Computed values

## orthorhombic InS
r2SCAN, on the structure from HSEsol, of the electrons alone, at long wavelengths results
r2SCAN refractive index: 2.836
birefringence calculated with r²SCAN: 0.421

## BiCl3 (Pnma, No. 62), spin polarisation off
r2SCAN+rVV10 results
calculated smallest direct band-gap energy Eg,dir: 3.82 eV

## CsCuO2 (Cmcm)
r2SCAN+U results
a-axis lattice thermal conductivity κ_lat at 300 K (r2SCAN+U, phonon BTE): 1.08 W/m-K
lattice thermal conductivity along the b axis at 300 K (BTE, r2SCAN+U): 1.16 W/m-K
r²SCAN+U Boltzmann transport lattice thermal conductivity κ_lat along [001] at 300 K: 11.62 W/m-K
r2SCAN+U Boltzmann-transport lattice thermal conductivity κl along the highest-κ direction at 300 K: 11.62 W/m-K
r2SCAN+U BTE phonon MFP at 50% thermal conductivity accumulation at 300 K: 8.6 nm
average lattice thermal conductivity of the isotopically pure crystal at 300 K (BTE, r2SCAN+U): 4.70 W/m-K

## Ba3ZnNb2O9 (P-3m1, No. 164)
MPB, on r2SCAN with the gap of HSE06 results
min. pitch of two adjacent waveguides operating at 450 nm: 669 nm

## β-VO(SO4) (Pnma)
HSE06, on the structure from r2SCAN+U results
optical dielectric constant: 3.24

## Bi4P3S (Pm, No. 6)
r2SCAN, intrinsic part, bands filled at 300 K results
SHC for spin along the spin-current direction (r2SCAN): 234 ħ/e S/cm
intrinsic spin Hall conductivity calculated with r²SCAN: 257 ħ/e S/cm

## chalcopyrite CuAlSe2 (I-42d, No. 122), temperature: 300, mass of: Se, mass: 127.6
Boltzmann equation in r2SCAN, with Se's mass set to 127.6 results
Tr(κph)/3 at T = 300 K from the phonon Boltzmann equation at the r2SCAN level, with one atomic species assigned a different mass: 7.36 W/m-K
largest principal value of the r2SCAN BTE lattice thermal conductivity tensor at 300 K with the mass of one element artificially altered: 7.61 W/m-K
r2SCAN BTE phonon thermal conductivity κph in the direction of poorest heat conduction at 300 K, with one element assigned a different mass: 7.23 W/m-K
κ_lat anisotropy ratio (max/min) at 300 K from the r2SCAN phonon BTE with mass substitution on a single element: 1.05
isotopically pure average lattice thermal conductivity at 300 K (r2SCAN, BTE, one element's mass changed): 7.48 W/m-K
average frequency-normalised phonon broadening at 300 K from Boltzmann transport in r2SCAN with a modified mass for one element: 1.34 %

## In2Te2Se (Cc, No. 9)
r2SCAN+rVV10 results
volume per atom: 33.9 Å^3/atom

## MgNiGe3O8 (R-3m, No. 166), temperature: 300, mass of: Ge, mass: 58.7
Boltzmann equation in PET-OMat, on a structure that the potential relaxed and DFT didn't, with Ge's mass set to 58.7 results
wave-like tunneling fraction of κL at 300 K from the Boltzmann transport equation with a machine learning potential and one element's atomic mass altered: 6.00 %
proportion of heat-carrying phonon scattering due to 4-phonon interactions at 300 K (Peierls-Boltzmann equation, machine-learning force field, one element assigned a different mass): 3.0 %
phonon MFP at 50% κL accumulation at 300 K from the MLIP-based BTE with the atomic mass of one element modified: 35.7 nm
phonon BTE thermal conductivity in the a direction at 300 K from an ML potential with a modified mass for one atomic species: 13.75 W/m-K
b-axis lattice thermal conductivity κ_lat at 300 K with mass substitution on one element (machine-learned interatomic potential, phonon BTE): 13.75 W/m-K
c-axis κL at 300 K (MLIP, phonon BTE, one element's mass modified): 4.62 W/m-K

## Sc2CS (P63/mmc, No. 194), temperature: 300
r2SCAN results
four-phonon scattering fraction for heat-carrying modes at 300 K from the Boltzmann transport equation with r2SCAN: 5.6 %
r2SCAN BTE mean free path Λ50 at 50% thermal conductivity accumulation at 300 K: 24.8 nm

## CaMg2P2 (P-3m1)
HSE06 results
calculated smallest direct band-gap energy Eg,dir: 3.19 eV
mass per unit volume: 2.32 g/cc
energy relative to competing phases: -108 meV atom⁻¹

## stannite-type CuZn2GaS4, temperature: 300
Boltzmann equation in PET-MAD, on a structure that the potential relaxed and DFT didn't results
coherence fraction κC/κL at 300 K (MLIP, BTE): 1.51 %
relative contribution of four-phonon processes to the scattering of heat-carrying modes at 300 K, from the Boltzmann transport equation with a machine-learned potential: 16.4 %
phonon mean free path at 50% cumulative lattice thermal conductivity at 300 K (BTE, machine-learning potential): 236.1 nm
phonon thermal conductivity along a at 300 K from the BTE with MLIP force constants: 12.06 W/m-K
MLIP-based phonon thermal conductivity in the b direction at 300 K from Boltzmann transport theory: 12.06 W/m-K
lattice thermal conductivity κL in the c direction at 300 K from the phonon BTE with a machine learning interatomic potential: 11.56 W/m-K

## Ca5In2As6 (Pbam, No. 55)
r2SCAN+rVV10 results
formation energy: -1.12 eV/atom

## Sr2PBr (R-3m, No. 166)
Boltzmann equation in r2SCAN+rVV10 results
fractional contribution of intermode tunnelling to κph at T = 300 K from the phonon Boltzmann equation in r2SCAN: 2.54 %
r2SCAN Boltzmann-transport lattice thermal conductivity anisotropy (highest/lowest direction) at 300 K: 1.62
worst-direction phonon thermal conductivity kph at 300 K (Boltzmann transport, r2SCAN): 1.78 W/m-K
mean ratio of phonon line width to phonon frequency at 300 K (DFT-BTE, r2SCAN): 1.64 %
average lattice thermal conductivity at 300 K from the Boltzmann transport equation with r2SCAN: 2.51 W/m-K

## ilmenite-type CaSnO3
HSE06 results
phonon thermal conductivity along a at 300 K from the BTE with HSE06 force constants: 13.32 W/m-K
bb component of the lattice thermal conductivity tensor at 300 K (BTE with HSE06 force constants): 13.32 W/m-K
BTE-predicted c-direction phonon thermal conductivity κph at 300 K in HSE06: 9.13 W/m-K
MFP below which phonons contribute 50% of κ_lat at 300 K (HSE06, BTE): 66.2 nm
direction-averaged LTC in the isotopically pure limit at 300 K (phonon BTE at the HSE06 level): 12.10 W/m-K
four-phonon scattering rate normalized to the total rate for heat-carrying phonons at 300 K (BTE at the HSE06 level): 3.4 %
experiment: CaSnO3 (Pnma): thermal conductivity 0.03 W/(cm K) (337.4 K, specimen density 5.08 g/cm3, 0.57% water absorption, second run), thermal conductivity 0.03 W/(cm K), or 3 W/(m K) (ceramic, 337.4 K, sample density 5.08 g/cm3, water absorption 0.57%, longitudinal heat flow)

## Fe2CoB2 (P4/mbm, No. 127)
r2SCAN results
width of the photon-energy range with indefinite permittivity: 0.00 eV
chroma: 0.0
perceptual lightness L*: 77
a* value: 0.00
CIE 1976 colour parameter b*: 0.0
intermediate principal plasma energy normalized to the largest: 0.76

## ordered ScSe0.8S0.2 (I4/m, No. 87)
r2SCAN results
formation energy: -1.87 eV/atom

## SrPH (R3m, No. 160)
HSE06+D3 results
volume per atom: 19.7 Å^3/atom

## Mg2CdS3 (Cmc21), (110) surface
r2SCAN+rVV10 results
γ_surf: 0.65 J/m^2

## Mg3NiSi3(113) (C2/m, No. 12), spin polarisation off
r2SCAN results
vacuum work function: 4.13 eV

## Cu2MnS3 (Fdd2, No. 43)
r2SCAN results
maximum atomic magnetic moment μ_max: 3.65 Bohr magnetons
magnetisation μ0M: 0.32 T
magnitude of the spin polarization at the Fermi level: 91 %
magnetic energy difference ΔE = E_other − EFM (lowest-energy other order): 56 meV per magnetic atom

## MnIr8 (I4/mmm, No. 139)
r2SCAN results
resistivity scaling figure of merit ρ0 × λ: 8.2 10⁻¹⁶ Ω m²
(ρλ)_min (best transport axis): 7.5 10⁻¹⁶ Ω m²
resistivity scaling figure of merit ρ0 × λ (worst axis): 8.6 10⁻¹⁶ Ω m²
transport spin polarisation Pt (negative for minority spin): -2 %

## GdMn3V4O12 (Im-3, No. 204)
r2SCAN+U results
maximum atomic magnetic moment μ_max: 6.97 Bohr magnetons
magnetisation μ0M: 1.52 T
magnetic energy difference ΔE = E_other − EFM (lowest-energy other order): 1 meV per magnetic atom

## Ti4Ga5 (I4/mmm, No. 139)
r2SCAN results
superconducting gap variation across the Fermi surface (r2SCAN, SOC-corrected where applicable): 89 %
London magnetic penetration depth of the defect-free crystal: 76 nm
intrinsic coherence length ξ0 (r²SCAN, SOC-corrected where applicable): 164 nm
λ⟨ω²⟩ (r2SCAN, with any SOC correction): 251 meV²
r2SCAN logarithmically averaged phonon energy ħω_log, with the spin-orbit coupling correction if any: 18.5 meV